DFT results

amorphous Ga2O3, O atom (neighbours Ga at 1.85 Å (which has 4 O), Ga at 1.89 Å (4 O), Ga at 1.96 Å (5 O); 3.46 Å from the defect) at an O vacancy holding one H (charge 0; as H on metal; the missing O was bonded to 3 Ga; nearest metals Ga at 1.6 Å, Ga at 2.0 Å, Ga at 2.1 Å, Ga at 3.3 Å and Ga at 3.4 Å) | LAK on r2SCAN geometries (remark: not checked against measurements; a learned potential made the glass; this form is never the stable one in HSE06) | isotropic hyperfine interaction constant of the ¹⁷O nucleus: -57.4 MHz | ¹⁷O hyperfine principal value (smallest in magnitude): -49.9 MHz | principal ¹⁷O HFCC (middle in magnitude): -50.2 MHz | oxygen-17 principal hyperfine parameter A of largest magnitude: -72.1 MHz
a-InGaZnO (In:Ga:Zn = 1:1:2), O atom (neighbours Zn at 1.88 Å (which has 4 O), In at 2.18 Å (6 O), In at 2.18 Å (6 O), In at 2.27 Å (6 O); 2.42 Å from the defect) with the most spin in its sphere at interstitial H (charge 0; as H on metal; nearest metals Zn at 1.7 Å, In at 1.8 Å, Zn at 2.7 Å, Ga at 3.3 Å and In at 3.4 Å) | LAK on r2SCAN geometries (remark: a learned potential made the glass; the structure isn't a minimum in HSE06; this form is never the stable one in HSE06) | isotropic hyperfine interaction constant of the ¹⁷O nucleus: -34.0 MHz | ¹⁷O hyperfine principal value (smallest in magnitude): 0.0 MHz | principal ¹⁷O HFCC (middle in magnitude): 1.0 MHz | oxygen-17 principal hyperfine parameter A of largest magnitude: -102 MHz
low-density a-InGaZnO₄ model with ρ = 4.75 g·cm⁻³, O atom (neighbours Zn at 1.94 Å (which has 4 O), Ga at 1.95 Å (4 O), In at 2.13 Å (5 O), In at 2.44 Å (5 O); 2.93 Å from the defect) at an O vacancy (charge +1; the missing O was bonded to 1 In and 3 Zn; nearest metals In at 2.1 Å, Zn at 2.1 Å, Zn at 2.4 Å, Zn at 3.0 Å and Zn at 3.1 Å) | LAK on r2SCAN geometries (remark: not checked against measurements; a learned potential made the glass; it may ionize in a larger cell; this form is never the stable one in HSE06) | isotropic hyperfine interaction constant of the ¹⁷O nucleus: -78.4 MHz | ¹⁷O hyperfine principal value (smallest in magnitude): -72.2 MHz | principal ¹⁷O HFCC (middle in magnitude): -72.3 MHz | oxygen-17 principal hyperfine parameter A of largest magnitude: -90.7 MHz
a-In-Zn-O (cation ratio In:Zn = 1:2), O atom (neighbours Zn at 1.98 Å (which has 4 O), In at 2.11 Å (6 O), In at 2.13 Å (4 O), Zn at 2.26 Å (5 O); 2.56 Å from the defect) at an O vacancy (charge +1; the missing O was bonded to 4 In; nearest metals In at 1.9 Å, In at 2.0 Å, In at 2.5 Å, Zn at 2.9 Å and In at 3.0 Å) | HSE06 on r2SCAN geometries (remark: not checked against measurements; a learned potential made the glass; it may ionize in a larger cell; this form is never the stable one in HSE06) | isotropic hyperfine interaction constant of the ¹⁷O nucleus: -71.1 MHz | ¹⁷O hyperfine principal value (smallest in magnitude): -59.5 MHz | principal ¹⁷O HFCC (middle in magnitude): -59.6 MHz | oxygen-17 principal hyperfine parameter A of largest magnitude: -94.2 MHz
a-Ga-Zn-O (cation ratio Ga:Zn = 5:1), O atom (neighbours Ga at 1.84 Å (which has 4 O), Ga at 1.87 Å (2 O), Ga at 1.89 Å (4 O); 2.82 Å from the defect) at an O vacancy holding one H (charge 0; as H on metal; the missing O was bonded to 3 Ga; nearest metals Ga at 1.6 Å, Ga at 1.8 Å, Ga at 2.3 Å, Ga at 3.4 Å and Ga at 3.5 Å) | r2SCAN (remark: not checked against measurements; a learned potential made the glass; this form is never the stable one in HSE06) | isotropic hyperfine interaction constant of the ¹⁷O nucleus: -49.1 MHz | ¹⁷O hyperfine principal value (smallest in magnitude): -42.2 MHz | principal ¹⁷O HFCC (middle in magnitude): -42.6 MHz | oxygen-17 principal hyperfine parameter A of largest magnitude: -62.6 MHz
amorphous In-Ga-Zn oxide (In:Ga:Zn = 3:1:1), O atom (neighbours Zn at 1.98 Å (which has 4 O), In at 2.11 Å (5 O), In at 2.18 Å (6 O), Zn at 2.29 Å (5 O); 2.94 Å from the defect) at an O vacancy (charge +1; the missing O was bonded to 3 In; nearest metals In at 2.0 Å, In at 2.1 Å, In at 2.3 Å, In at 3.3 Å and Ga at 3.6 Å) | HSE06 on r2SCAN geometries (remark: not checked against measurements; a learned potential made the glass; it may ionize in a larger cell; this form is never the stable one in HSE06) | isotropic hyperfine interaction constant of the ¹⁷O nucleus: -72.1 MHz | ¹⁷O hyperfine principal value (smallest in magnitude): -63.9 MHz | principal ¹⁷O HFCC (middle in magnitude): -64.1 MHz | oxygen-17 principal hyperfine parameter A of largest magnitude: -88.3 MHz
a-Ga-Zn-O (cation ratio Ga:Zn = 1:1), O atom (neighbours Ga at 1.84 Å (which has 3 O), Ga at 1.87 Å (4 O), Zn at 2.09 Å (5 O); 2.57 Å from the defect) at an O vacancy (charge +1; the missing O was bonded to 2 Ga and 2 Zn; nearest metals Zn at 1.9 Å, Ga at 2.0 Å, Ga at 2.5 Å, Zn at 2.6 Å and Zn at 3.1 Å) | HSE06 on r2SCAN geometries (remark: not checked against measurements; a learned potential made the glass; this form is never the stable one in HSE06) | isotropic hyperfine interaction constant of the ¹⁷O nucleus: -58.1 MHz | ¹⁷O hyperfine principal value (smallest in magnitude): -50.2 MHz | principal ¹⁷O HFCC (middle in magnitude): -50.8 MHz | oxygen-17 principal hyperfine parameter A of largest magnitude: -73.4 MHz
a-InGaZnO (In:Ga:Zn = 4:2:3), O atom (neighbours Ga at 1.90 Å (which has 4 O), Ga at 1.92 Å (4 O), In at 2.17 Å (3 O); 3.79 Å from the defect) at an O vacancy holding one H (charge 0; as H on metal; the missing O was bonded to 2 In and 1 Zn; nearest metals In at 1.8 Å, Zn at 2.0 Å, In at 2.2 Å, In at 3.5 Å and Ga at 3.5 Å) | HSE06 on r2SCAN geometries (remark: not checked against measurements; a learned potential made the glass; it may ionize in a larger cell; this form is never the stable one in HSE06) | isotropic hyperfine interaction constant of the ¹⁷O nucleus: -32.2 MHz | ¹⁷O hyperfine principal value (smallest in magnitude): -24.2 MHz | principal ¹⁷O HFCC (middle in magnitude): -24.3 MHz | oxygen-17 principal hyperfine parameter A of largest magnitude: -48.1 MHz
amorphous In-Ga-Zn oxide (In:Ga:Zn = 3:2:1), O atom (neighbours Ga at 1.84 Å (which has 4 O), In at 2.15 Å (6 O), In at 2.22 Å (4 O); 5.13 Å from the defect) at an O vacancy (charge +1; the missing O was bonded to 1 In, 1 Ga and 1 Zn; nearest metals Zn at 2.1 Å, In at 2.4 Å, Ga at 2.4 Å, Ga at 2.6 Å and Zn at 3.2 Å) | HSE06 on r2SCAN geometries (remark: not checked against measurements; a learned potential made the glass; this form is never the stable one in HSE06) | isotropic hyperfine interaction constant of the ¹⁷O nucleus: -41.3 MHz | ¹⁷O hyperfine principal value (smallest in magnitude): -26.0 MHz | principal ¹⁷O HFCC (middle in magnitude): -26.3 MHz | oxygen-17 principal hyperfine parameter A of largest magnitude: -71.7 MHz
a-InGaZnO (In:Ga:Zn = 1:4:1), O atom (neighbours Zn at 1.89 Å (which has 4 O), Ga at 2.03 Å (5 O), Ga at 2.29 Å (5 O); H at 0.995 Å; 1.0 Å from the defect) at interstitial H (charge 0; as a hydroxyl; nearest metals Ga at 2.1 Å, Ga at 2.4 Å, Zn at 2.4 Å, Ga at 2.6 Å and Ga at 3.3 Å) | LAK on r2SCAN geometries (remark: not checked against measurements; a learned potential made the glass; it may ionize in a larger cell; this form is never the stable one in HSE06) | isotropic hyperfine interaction constant of the ¹⁷O nucleus: -79.0 MHz | ¹⁷O hyperfine principal value (smallest in magnitude): -66.0 MHz | principal ¹⁷O HFCC (middle in magnitude): -66.0 MHz | oxygen-17 principal hyperfine parameter A of largest magnitude: -104 MHz
amorphous In-Ga-Zn oxide (In:Ga:Zn = 1:2:1), O atom (neighbours Ga at 1.86 Å (which has 4 O), Zn at 1.95 Å (3 O), In at 2.10 Å (5 O); 2.91 Å from the defect) at an O vacancy (charge +1; the missing O was bonded to 2 Ga and 1 Zn; nearest metals Ga at 1.9 Å, Zn at 1.9 Å, Ga at 1.9 Å, Ga at 3.1 Å and Ga at 3.3 Å) | r2SCAN (remark: not checked against measurements; a learned potential made the glass; the structure isn't a minimum in HSE06; this form is never the stable one in HSE06) | isotropic hyperfine interaction constant of the ¹⁷O nucleus: -20.6 MHz | ¹⁷O hyperfine principal value (smallest in magnitude): -14.3 MHz | principal ¹⁷O HFCC (middle in magnitude): -14.5 MHz | oxygen-17 principal hyperfine parameter A of largest magnitude: -33.1 MHz
a-InGaZnO (In:Ga:Zn = 1:3:6), O atom (neighbours Ga at 1.80 Å (which has 3 O), Ga at 1.89 Å (4 O), Zn at 2.13 Å (4 O); 2.6 Å from the defect) at an O vacancy (charge +1; the missing O was bonded to 1 Ga and 3 Zn; nearest metals Ga at 1.8 Å, Zn at 1.9 Å, Zn at 2.1 Å, Zn at 2.6 Å and Ga at 3.1 Å) | r2SCAN (remark: not checked against measurements; a learned potential made the glass; this form is never the stable one in HSE06) | isotropic hyperfine interaction constant of the ¹⁷O nucleus: -98.0 MHz | ¹⁷O hyperfine principal value (smallest in magnitude): -82.0 MHz | principal ¹⁷O HFCC (middle in magnitude): -82.0 MHz | oxygen-17 principal hyperfine parameter A of largest magnitude: -129 MHz
a-InGaZnO (In:Ga:Zn = 2:1:3), O atom (neighbours Zn at 2.02 Å (which has 4 O), In at 2.21 Å (5 O), In at 2.21 Å (4 O), In at 2.23 Å (6 O); 3.27 Å from the defect) at an O vacancy (charge +1; the missing O was bonded to 2 In and 2 Zn; nearest metals Zn at 2.0 Å, In at 2.0 Å, In at 2.4 Å, Zn at 2.8 Å and In at 3.4 Å) | r2SCAN (remark: not checked against measurements; a learned potential made the glass; it may ionize in a larger cell; this form is never the stable one in HSE06) | isotropic hyperfine interaction constant of the ¹⁷O nucleus: -101 MHz | ¹⁷O hyperfine principal value (smallest in magnitude): -91.0 MHz | principal ¹⁷O HFCC (middle in magnitude): -91.0 MHz | oxygen-17 principal hyperfine parameter A of largest magnitude: -121 MHz
a-InGaZnO (In:Ga:Zn = 2:1:2), O atom (neighbours Ga at 1.90 Å (which has 5 O), Ga at 1.92 Å (4 O), Zn at 2.11 Å (4 O), Zn at 2.22 Å (5 O); H at 2.15 Å; 2.15 Å from the defect) at interstitial H (charge 0; as H on metal; nearest metals Zn at 1.7 Å, Ga at 2.0 Å, In at 2.9 Å, In at 3.0 Å and Ga at 3.2 Å) | LAK on r2SCAN geometries (remark: a learned potential made the glass; the structure isn't a minimum in HSE06; this form is never the stable one in HSE06) | isotropic hyperfine interaction constant of the ¹⁷O nucleus: -39.7 MHz | ¹⁷O hyperfine principal value (smallest in magnitude): -15.1 MHz | principal ¹⁷O HFCC (middle in magnitude): -15.9 MHz | oxygen-17 principal hyperfine parameter A of largest magnitude: -87.9 MHz
a-In-Ga-O (cation ratio In:Ga = 1:2), O atom (neighbours Ga at 1.86 Å (which has 4 O), Ga at 1.86 Å (3 O), Ga at 1.95 Å (5 O); 2.84 Å from the defect) at an O vacancy (charge +1; the missing O was bonded to 3 Ga; nearest metals Ga at 1.9 Å, Ga at 2.0 Å, Ga at 2.5 Å, In at 3.2 Å and Ga at 3.3 Å) | LAK on r2SCAN geometries (remark: not checked against measurements; a learned potential made the glass; it may ionize in a larger cell; this form is never the stable one in HSE06) | isotropic hyperfine interaction constant of the ¹⁷O nucleus: -63.8 MHz | ¹⁷O hyperfine principal value (smallest in magnitude): -56.1 MHz | principal ¹⁷O HFCC (middle in magnitude): -56.1 MHz | oxygen-17 principal hyperfine parameter A of largest magnitude: -79.1 MHz
a-InGaZnO (In:Ga:Zn = 1:1:4), O atom (neighbours Zn at 1.90 Å (which has 4 O), Zn at 2.05 Å (5 O), In at 2.11 Å (5 O); 2.38 Å from the defect) at interstitial H (charge 0; as H on metal; nearest metals Zn at 1.8 Å, Zn at 1.8 Å, Ga at 3.1 Å, In at 3.1 Å and Zn at 3.2 Å) | LAK on r2SCAN geometries (remark: a learned potential made the glass; the structure isn't a minimum in HSE06; this form is never the stable one in HSE06) | isotropic hyperfine interaction constant of the ¹⁷O nucleus: -46.0 MHz | ¹⁷O hyperfine principal value (smallest in magnitude): -16.0 MHz | principal ¹⁷O HFCC (middle in magnitude): -17.0 MHz | oxygen-17 principal hyperfine parameter A of largest magnitude: -103 MHz
a-Ga-Zn-O (cation ratio Ga:Zn = 1:2), O atom (neighbours Zn at 1.90 Å (which has 4 O), Zn at 1.92 Å (4 O), Zn at 2.01 Å (4 O), Zn at 2.08 Å (3 O); 3.35 Å from the defect) at an O vacancy (charge +1; the missing O was bonded to 1 Ga and 2 Zn; nearest metals Zn at 1.7 Å, Ga at 1.9 Å, Zn at 2.5 Å, Zn at 3.4 Å and Zn at 3.4 Å) | HSE06 on r2SCAN geometries (remark: not checked against measurements; a learned potential made the glass; this form is never the stable one in HSE06) | isotropic hyperfine interaction constant of the ¹⁷O nucleus: -25.9 MHz | ¹⁷O hyperfine principal value (smallest in magnitude): -17.4 MHz | principal ¹⁷O HFCC (middle in magnitude): -17.6 MHz | oxygen-17 principal hyperfine parameter A of largest magnitude: -42.7 MHz
amorphous In-Ga-Zn oxide (In:Ga:Zn = 2:1:1), O atom (neighbours Ga at 1.88 Å (which has 4 O), In at 2.11 Å (6 O), In at 2.12 Å (6 O); 2.48 Å from the defect) at an O vacancy (charge +1; the missing O was bonded to 1 In, 2 Ga and 1 Zn; nearest metals Ga at 1.8 Å, Ga at 1.9 Å, In at 2.2 Å, Zn at 2.2 Å and In at 3.7 Å) | r2SCAN (remark: not checked against measurements; a learned potential made the glass; this form is never the stable one in HSE06) | isotropic hyperfine interaction constant of the ¹⁷O nucleus: -64.1 MHz | ¹⁷O hyperfine principal value (smallest in magnitude): -51.7 MHz | principal ¹⁷O HFCC (middle in magnitude): -52.1 MHz | oxygen-17 principal hyperfine parameter A of largest magnitude: -88.3 MHz
amorphous In-Zn oxide (In:Zn = 5:1), O atom (neighbours Zn at 1.90 Å (which has 4 O), Zn at 2.03 Å (4 O), Zn at 2.05 Å (4 O), In at 2.23 Å (6 O); 2.38 Å from the defect) at interstitial H (charge 0; as H on metal; nearest metals Zn at 1.9 Å, Zn at 2.8 Å, Zn at 3.0 Å, In at 3.0 Å and In at 3.1 Å) | r2SCAN (remark: a learned potential made the glass; this form is never the stable one in HSE06) | isotropic hyperfine interaction constant of the ¹⁷O nucleus: -43.5 MHz | ¹⁷O hyperfine principal value (smallest in magnitude): -27.7 MHz | principal ¹⁷O HFCC (middle in magnitude): -28.2 MHz | oxygen-17 principal hyperfine parameter A of largest magnitude: -74.7 MHz
a-In-Zn-O (cation ratio In:Zn = 2:1), O atom (neighbours In at 2.08 Å (which has 3 O), In at 2.12 Å (5 O), In at 2.29 Å (6 O); 2.53 Å from the defect) at an O vacancy (charge +1; the missing O was bonded to 4 In; nearest metals In at 1.7 Å, In at 2.4 Å, In at 2.5 Å, In at 2.8 Å and Zn at 3.6 Å) | HSE06 on r2SCAN geometries (remark: not checked against measurements; a learned potential made the glass; it may ionize in a larger cell; this form is never the stable one in HSE06) | isotropic hyperfine interaction constant of the ¹⁷O nucleus: -30.2 MHz | ¹⁷O hyperfine principal value (smallest in magnitude): -17.2 MHz | principal ¹⁷O HFCC (middle in magnitude): -17.6 MHz | oxygen-17 principal hyperfine parameter A of largest magnitude: -55.9 MHz
amorphous In-Ga oxide (In:Ga = 1:5), O atom (neighbours Ga at 1.83 Å (which has 4 O), Ga at 1.88 Å (4 O), In at 2.09 Å (4 O); 2.98 Å from the defect) at an O vacancy (charge +1; the missing O was bonded to 1 In and 2 Ga; nearest metals Ga at 1.8 Å, In at 2.0 Å, Ga at 2.5 Å, Ga at 3.4 Å and Ga at 3.5 Å) | HSE06 on r2SCAN geometries (remark: not checked against measurements; a learned potential made the glass) | isotropic hyperfine interaction constant of the ¹⁷O nucleus: -80.0 MHz | ¹⁷O hyperfine principal value (smallest in magnitude): -68.0 MHz | principal ¹⁷O HFCC (middle in magnitude): -69.0 MHz | oxygen-17 principal hyperfine parameter A of largest magnitude: -102 MHz